Computed values

compound, symmetry, system, functional, remark, result
In₂AlN₃, Cmc2₁, -, HSE06@PBE, -, calculated bandgap 2.00 eV
Ru₂Rh₃Co₃, P3m1, -, PBEsol, -, magnetic moment per atom 0.74 μB per atom
NiCu₂Al₃, Fmm2, -, LAK, doubtful: it includes the strain energy of another functional's geometry, heat of formation -0.09 eV atom⁻¹
Na₂O₆IBr, Cm, -, PBE, doubtful: it includes the strain energy of another functional's geometry, heat of formation -0.60 eV atom⁻¹
ordered Sn₀.₅Ge₀.₅O₂, Cmmm, -, r2SCAN, -, lowest ω_opt(Γ) (< 0 if imaginary) 133.3 1/cm
SrZrO3, P4/mbm, -, HSE06@PBE, -, calculated bandgap 5.15 eV
MnFePb₄, I422, -, PBEsol, -, calculated bandgap 0.00 eV
InGaAl₂Se₆, Cm, -, PBE, -, cell volume per atom 29.4 Å³/atom
MnCoNi₆, R3̄m, -, PBEsol, -, cell volume per atom 10.7 Å³/atom
Sn₃MgO₄, -, "free-standing 2D crystal, -0.75% biaxial strain in its plane", PBEsol, -, calculated bandgap 2.61 eV
MoSSe, -, free-standing 2D crystal, PBE, -, electron effective mass m* 0.51 mₑ
wurtzite gallium arsenide, -, +1.2% uniaxial strain along [11-20], PET-OMAD-S (machine-learned potential), -, lowest ω_opt(Γ) (< 0 if imaginary) 52.46 1/cm